Calculated properties

Calculations on a-InGaZnO (In:Ga:Zn = 1:2:1) with one O atom replaced by N (at an O site originally bonded to Ga at 1.82 Å, Ga at 1.85 Å, Ga at 2.09 Å, Fermi level at the conduction band minimum, against ½N2 and ½O2) with DFT-r2SCAN (remark: a learned potential made the glass; not checked against measurements, and a related check on crystals missed; one site in one model; includes a lasting rearrangement of the glass) yield a formation energy in charge state +1 of 4.43 eV.